First-principles data

Formula	System	Functional	Remark	Result
a 5-atom Rh cluster on Pt(111)	lowest form found, unreacted with the surface	r2SCAN+rVV10	this method missed its lab check; includes a change of the slab's own moment; the program warned about an electronic state	−E_form per atom of the adsorbed cluster, relative to isolated adatoms (positive = stable) 0.70 eV; energy to remove one atom from the cluster as an isolated adatom 1.02 eV; formation energy per atom with respect to bulk metal 0.93 eV; binding energy per atom relative to free atoms (positive = bound) 4.86 eV; energy required to break up into separate 3- and 2-atom clusters on the surface 1.13 eV
cluster of 3 W atoms on TiN(111) where the next N layer is replaced in full by NH	lowest form found, unreacted with the surface	r2SCAN+rVV10	this method missed its lab check; rests on an intact structure that is metastable against reacting with the surface; an idealized termination	−E_form per atom of the adsorbed cluster, relative to isolated adatoms (positive = stable) 0.71 eV; energy to remove one atom from the cluster as an isolated adatom 1.31 eV; formation energy per atom with respect to bulk metal 3.53 eV; binding energy per atom relative to free atoms (positive = bound) 4.82 eV
adsorbed Ni cluster of size n = 5 on Cu(100)	lowest form found, unreacted with the surface	r2SCAN+rVV10	this method missed its lab check	−E_form per atom of the adsorbed cluster, relative to isolated adatoms (positive = stable) 0.59 eV; formation energy per atom with respect to bulk metal 0.84 eV; binding energy per atom relative to free atoms (positive = bound) 4.01 eV; energy required to break up into separate 3- and 2-atom clusters on the surface 1.05 eV
3-atom Ag cluster on Ru(0001), with a full layer of H in fcc hollows	lowest form found, unreacted with the surface	r2SCAN+rVV10	this method missed its lab check	−E_form per atom of the adsorbed cluster, relative to isolated adatoms (positive = stable) 0.30 eV; energy to remove one atom from the cluster as an isolated adatom 0.69 eV; formation energy per atom with respect to bulk metal 0.87 eV; binding energy per atom relative to free atoms (positive = bound) 2.30 eV
a 6-atom Mo cluster on fluorinated α-Al2O3(0001), with 15.3 bridging F per nm²	lowest form found, unreacted with the surface	HSE06+D3(BJ)//r2SCAN+rVV10	the same calculation in r2SCAN+rVV10 missed its lab check	−E_form per atom of the adsorbed cluster, relative to isolated adatoms (positive = stable) 2.16 eV; binding energy per atom relative to free atoms (positive = bound) 2.48 eV; energy required to break up into separate 4- and 2-atom clusters on the surface 4.26 eV
a 4-atom Ir cluster on monolayer h-BN	lowest form found, unreacted with the surface	rev-vdW-DF2	the same calculation in r2SCAN+rVV10 missed its lab check	−E_form per atom of the adsorbed cluster, relative to isolated adatoms (positive = stable) 3.14 eV; energy to remove one atom from the cluster as an isolated adatom 4.71 eV; formation energy per atom with respect to bulk metal 3.56 eV; binding energy per atom relative to free atoms (positive = bound) 4.15 eV; energy required to break up into separate 2- and 2-atom clusters on the surface 4.74 eV
adsorbed Sb cluster of size n = 6 on Ta(110)	lowest form found, unreacted with the surface	r2SCAN+rVV10	this method missed its lab check	−E_form per atom of the adsorbed cluster, relative to isolated adatoms (positive = stable) -0.04 eV; energy to remove one atom from the cluster as an isolated adatom -0.26 eV; binding energy per atom relative to free atoms (positive = bound) 4.69 eV; energy required to break up into separate 4- and 2-atom clusters on the surface -0.13 eV; energy required to break up into separate 3- and 3-atom clusters on the surface -0.16 eV
a 3-atom Ti cluster on monolayer WSe2	lowest form found, unreacted with the surface	r2SCAN+rVV10	this method missed its lab check; rests on an intact structure that is metastable against reacting with the surface	−E_form per atom of the adsorbed cluster, relative to isolated adatoms (positive = stable) 1.11 eV; energy to remove one atom from the cluster as an isolated adatom 2.43 eV; formation energy per atom with respect to bulk metal 2.23 eV; binding energy per atom relative to free atoms (positive = bound) 2.65 eV
a 3-atom W cluster on bare θ-TaN(0001), ending in Ta	lowest form found, unreacted with the surface	r2SCAN+rVV10	this method missed its lab check; the program warned about an electronic state; the slab's magnetism may be an artefact	−E_form per atom of the adsorbed cluster, relative to isolated adatoms (positive = stable) 0.50 eV; energy to remove one atom from the cluster as an isolated adatom 0.66 eV; formation energy per atom with respect to bulk metal 1.37 eV; binding energy per atom relative to free atoms (positive = bound) 6.98 eV
adsorbed Ta cluster of size n = 6 on Ti(0001)	lowest form found, unreacted with the surface	RPBE	the same calculation in r2SCAN+rVV10 missed its lab check; the slab's magnetism may be an artefact	−E_form per atom of the adsorbed cluster, relative to isolated adatoms (positive = stable) 1.13 eV; energy to remove one atom from the cluster as an isolated adatom 1.41 eV; formation energy per atom with respect to bulk metal 0.82 eV; binding energy per atom relative to free atoms (positive = bound) 6.65 eV; energy required to break up into separate 4- and 2-atom clusters on the surface 1.76 eV; energy required to break up into separate 3- and 3-atom clusters on the surface 0.84 eV
Au_5 on clean TiC(100)	lowest form found, unreacted with the surface	RPBE	the same calculation in r2SCAN+rVV10 missed its lab check	−E_form per atom of the adsorbed cluster, relative to isolated adatoms (positive = stable) 0.68 eV; energy to remove one atom from the cluster as an isolated adatom 1.21 eV; formation energy per atom with respect to bulk metal 0.25 eV; binding energy per atom relative to free atoms (positive = bound) 2.20 eV; energy required to break up into separate 3- and 2-atom clusters on the surface 0.63 eV
a 6-atom Au cluster on monolayer WS2	lowest form found, unreacted with the surface	PBEsol	the same calculation in r2SCAN+rVV10 missed its lab check	−E_form per atom of the adsorbed cluster, relative to isolated adatoms (positive = stable) 1.60 eV; formation energy per atom with respect to bulk metal 1.23 eV; binding energy per atom relative to free atoms (positive = bound) 2.51 eV; energy required to break up into separate 4- and 2-atom clusters on the surface 1.87 eV; energy required to break up into separate 3- and 3-atom clusters on the surface 2.85 eV
Mo_4 on α-cristobalite SiO2(101) with 4.9 F/nm²	lowest form found, unreacted with the surface	HSE06+D3(BJ)//r2SCAN+rVV10	the same calculation in r2SCAN+rVV10 missed its lab check; rests on an intact structure that is metastable against reacting with the surface	−E_form per atom of the adsorbed cluster, relative to isolated adatoms (positive = stable) 1.92 eV; binding energy per atom relative to free atoms (positive = bound) 2.25 eV; energy required to break up into separate 2- and 2-atom clusters on the surface 3.14 eV
cluster of 3 Cu atoms on the 2×1-reconstructed Si(100) surface with one Cl adsorbed on each dimer atom	lowest form found, unreacted with the surface	r2SCAN+rVV10	this method missed its lab check; an atom lies within the surface; rests on an intact structure that is metastable against reacting with the surface; the flat form isn't level	−E_form per atom of the adsorbed cluster, relative to isolated adatoms (positive = stable) 0.54 eV; energy to remove one atom from the cluster as an isolated adatom 0.94 eV; formation energy per atom with respect to bulk metal 1.38 eV; binding energy per atom relative to free atoms (positive = bound) 2.75 eV
6-atom Ag cluster on the clean buckled-dimer Ge(100)-p(2×2) surface	lowest form found, unreacted with the surface	r2SCAN+rVV10	this method missed its lab check; may include a change of the surface itself	−E_form per atom of the adsorbed cluster, relative to isolated adatoms (positive = stable) 0.40 eV
Rh_3 on clean RuO2(110)	lowest form found, unreacted with the surface	RPBE	the same calculation in r2SCAN+rVV10 missed its lab check; the slab's magnetism may be an artefact; its magnetic state differs between methods	−E_form per atom of the adsorbed cluster, relative to isolated adatoms (positive = stable) 0.79 eV; energy to remove one atom from the cluster as an isolated adatom 1.47 eV; formation energy per atom with respect to bulk metal 1.67 eV; binding energy per atom relative to free atoms (positive = bound) 3.32 eV